Simulation summary

crystal; symmetry; method; result
CoMnTeO6; P42nm; r2SCAN+U; "averaged Co self-IFC 230 N/m; averaged Mn self-IFC 397 N/m; averaged Te self-IFC 622 N/m; averaged O self-IFC 232 N/m"
lithium iron nitride Li4FeN2; P-1; DFT (r2SCAN); "averaged Li self-IFC 70 N/m; averaged Fe self-IFC 285 N/m; averaged N self-IFC 198 N/m"
AgSn4(PO4)6; P-1; DFT (r2SCAN); "averaged Ag self-IFC 91 N/m; averaged Sn self-IFC 437 N/m; averaged P self-IFC 983 N/m; averaged O self-IFC 359 N/m"
Sr3B2N4; Pm-3m; DFT (r2SCAN); "averaged Sr self-IFC 97 N/m; averaged B self-IFC 581 N/m; averaged N self-IFC 339 N/m"
magnesium cadmium zinc oxide Mg6CdZnO8; P4/mmm; DFT (r2SCAN); "averaged Mg self-IFC 161 N/m; averaged Cd self-IFC 272 N/m; averaged Zn self-IFC 128 N/m; averaged O self-IFC 173 N/m"
thallium scandium protactinium sulfide Tl3Sc3PaS8; R-3m; r2SCAN+rVV10; "averaged Tl self-IFC 25 N/m; averaged Sc self-IFC 121 N/m; averaged Pa self-IFC 218 N/m; averaged S self-IFC 96 N/m"
gamma-BiB3O6; -; DFT (r2SCAN); "averaged Bi self-IFC 178 N/m; averaged B self-IFC 499 N/m; averaged O self-IFC 387 N/m"
NaBS2O8; P2/c; DFT (r2SCAN); "averaged Na self-IFC 38 N/m; averaged B self-IFC 482 N/m; averaged S self-IFC 1295 N/m; averaged O self-IFC 421 N/m"
HgCrO4; Cmcm; DFT (r2SCAN); "averaged Hg self-IFC 117 N/m; averaged Cr self-IFC 936 N/m; averaged O self-IFC 240 N/m"
barium palladium oxide BaPd2O3; I41/amd; DFT (r2SCAN); "averaged Ba self-IFC 63 N/m; averaged Pd self-IFC 356 N/m; averaged O self-IFC 206 N/m"
In2CrF6; P-1; r2SCAN+U; "averaged In self-IFC 210 N/m; averaged Cr self-IFC 230 N/m; averaged F self-IFC 102 N/m"
MgAl2O4 spinel; -; DFT (r2SCAN); "averaged Mg self-IFC 239 N/m; averaged Al self-IFC 334 N/m; averaged O self-IFC 279 N/m"
CoGa(BO3)2; R-3; r2SCAN+U; "averaged Co self-IFC 477 N/m; averaged Ga self-IFC 254 N/m; averaged B self-IFC 621 N/m; averaged O self-IFC 387 N/m"
SrCaMgSbAs; Cmc21; r2SCAN+rVV10; "averaged Sr self-IFC 55 N/m; averaged Ca self-IFC 76 N/m; averaged Mg self-IFC 87 N/m; averaged Sb self-IFC 94 N/m; averaged As self-IFC 87 N/m"
Ba7Fe(BO3)6; R-3; r2SCAN+U; "averaged Ba self-IFC 88 N/m; averaged Fe self-IFC 181 N/m; averaged B self-IFC 553 N/m; averaged O self-IFC 260 N/m"
Na2BaMg(PO4)2; P-3; DFT (r2SCAN); "averaged Na self-IFC 47 N/m; averaged Ba self-IFC 111 N/m; averaged Mg self-IFC 164 N/m; averaged P self-IFC 1030 N/m; averaged O self-IFC 327 N/m"
lautite (CuAsS); -; DFT (r2SCAN); "averaged Cu self-IFC 74 N/m; averaged As self-IFC 166 N/m; averaged S self-IFC 149 N/m"
Co3N; P6322; DFT (r2SCAN); "averaged Co self-IFC 170 N/m; averaged N self-IFC 242 N/m"
La4N2Te2S; C2/m; r2SCAN+rVV10; "averaged La self-IFC 147 N/m; averaged N self-IFC 144 N/m; averaged Te self-IFC 64 N/m; averaged S self-IFC 94 N/m"
NiRuF6; R-3; r2SCAN+U; "averaged Ni self-IFC 218 N/m; averaged Ru self-IFC 691 N/m; averaged F self-IFC 148 N/m"
V3WSe8; Cm; r2SCAN+rVV10; "averaged V self-IFC 219 N/m; averaged W self-IFC 302 N/m; averaged Se self-IFC 155 N/m"
palladium niobium oxide PdNb2O6; C2/c; DFT (r2SCAN); "averaged Pd self-IFC 324 N/m; averaged Nb self-IFC 461 N/m; averaged O self-IFC 219 N/m"
Ba2Mn(BO3)2; R-3m; r2SCAN+U; "averaged Ba self-IFC 111 N/m; averaged Mn self-IFC 131 N/m; averaged B self-IFC 587 N/m; averaged O self-IFC 276 N/m"
magnesium manganese chromium selenide MgMnCr4Se8; F-43m; DFT (r2SCAN); "averaged Mg self-IFC 99 N/m; averaged Mn self-IFC 100 N/m; averaged Cr self-IFC 167 N/m; averaged Se self-IFC 129 N/m"
SnS2O6F2; P21/c; r2SCAN+rVV10; "averaged Sn self-IFC 97 N/m; averaged S self-IFC 1279 N/m; averaged O self-IFC 393 N/m; averaged F self-IFC 207 N/m"
MnFeOTe; P21/m; DFT (r2SCAN); "averaged Mn self-IFC 122 N/m; averaged Fe self-IFC 153 N/m; averaged O self-IFC 163 N/m; averaged Te self-IFC 105 N/m"
Ba7Cl2F12; P-6; DFT (r2SCAN); "averaged Ba self-IFC 113 N/m; averaged Cl self-IFC 41 N/m; averaged F self-IFC 57 N/m"
manganese cobalt iridium silicide MnCoIrSi; F-43m; DFT (r2SCAN); "averaged Mn self-IFC 231 N/m; averaged Co self-IFC 149 N/m; averaged Ir self-IFC 234 N/m; averaged Si self-IFC 143 N/m"
Mg5Te4Se; P3m1; r2SCAN+rVV10; "averaged Mg self-IFC 83 N/m; averaged Te self-IFC 97 N/m; averaged Se self-IFC 89 N/m"
Ag2HgGeS4; I-42m; DFT (r2SCAN); "averaged Ag self-IFC 46 N/m; averaged Hg self-IFC 59 N/m; averaged Ge self-IFC 231 N/m; averaged S self-IFC 130 N/m"
MoSeS; P-3m1; r2SCAN+rVV10; "averaged Mo self-IFC 381 N/m; averaged Se self-IFC 196 N/m; averaged S self-IFC 199 N/m"
LaGaOSe2; Pca21; DFT (r2SCAN); "averaged La self-IFC 155 N/m; averaged Ga self-IFC 161 N/m; averaged O self-IFC 118 N/m; averaged Se self-IFC 122 N/m"